Calculated properties

formula  space group  system  method  remark  result
strontium magnesium germanide SrMgGe<sub>3</sub>  Cmcm  (001) facet, thickness t = 8.1 Å  HSE  -  DOS within ~0.2 eV of E<sub>F</sub> 0.358 states/eV per atom
molybdenum ruthenium germanide MoRuGe  P-6m2  (11-20) facet, thickness t = 6.3 Å  HSE  -  DOS within ~0.2 eV of E<sub>F</sub> 0.511 states/eV per atom
Y<sub>2</sub>HfGa<sub>2</sub> intermetallic  P4/mbm  (100) facet, thickness t = 14.5 Å  r²SCAN+SOC  -  DOS within ~0.2 eV of E<sub>F</sub> 0.982 states/eV per atom
iron aluminum silicide Fe<sub>4</sub>Al<sub>3</sub>Si  P4/mmm  (110) facet, thickness t = 4.0 Å  r²SCAN  -  DOS within ~0.2 eV of E<sub>F</sub> 0.571 states/eV per atom; maximum atom-resolved spin moment 2.623 μB
LaAuZn<sub>2</sub>In intermetallic  I-4m2  (100) facet, thickness t = 8.7 Å  r²SCAN  doubtful  DOS within ~0.2 eV of E<sub>F</sub> 0.477 states/eV per atom
ScPd4As2  P42/mnm  (001) surface, 8.0 Å film  DFT-LDA  -  DOS within ~0.2 eV of E<sub>F</sub> 0.756 states/eV per atom
SrPdZnSn2  -  (100) film, about 9 Å thick (on the ordered crystal's own axes), with Au for the outermost Pd  r²SCAN  -  DOS within ~0.2 eV of E<sub>F</sub> 0.440 states/eV per atom
Mg<sub>3</sub>Ir<sub>2</sub>CuIn<sub>3</sub> intermetallic  P-62m  -  GGA-PBEsol  doubtful  DOS within ~0.2 eV of E<sub>F</sub> 0.433 states/eV per atom
SrMgAl<sub>4</sub> intermetallic  P6/mmm  (10-10) facet, thickness t = 8.0 Å  HSE  doubtful  DOS within ~0.2 eV of E<sub>F</sub> 0.415 states/eV per atom
CaLaNiCu intermetallic  Amm2  (110) facet, thickness t = 8.5 Å  optPBE-vdW  -  DOS within ~0.2 eV of E<sub>F</sub> 0.779 states/eV per atom
In<sub>8</sub>Al intermetallic  I4/mmm  -  r²SCAN+D4+SOC  doubtful  DOS within ~0.2 eV of E<sub>F</sub> 0.400 states/eV per atom
CuAuSn  I4/mmm  (100) surface, 8.2 Å film  HSE03  doubtful  DOS within ~0.2 eV of E<sub>F</sub> 0.315 states/eV per atom
barium silver silicide BaAgSi  P2<sub>1</sub>3  (001) facet, thickness t = 13.6 Å  TASK  -  DOS within ~0.2 eV of E<sub>F</sub> 0.459 states/eV per atom
Au<sub>2</sub>Ag<sub>7</sub> intermetallic  P-62m  -  r²SCAN+SOC  -  DOS within ~0.2 eV of E<sub>F</sub> 0.242 states/eV per atom
RuPt<sub>4</sub>Pd intermetallic  P4/mmm  (110) facet, thickness t = 5.8 Å  optB88-vdW  -  DOS within ~0.2 eV of E<sub>F</sub> 1.443 states/eV per atom
BaSrAg2Zn2  P-3m1  -  r²SCAN  -  DOS within ~0.2 eV of E<sub>F</sub> 0.609 states/eV per atom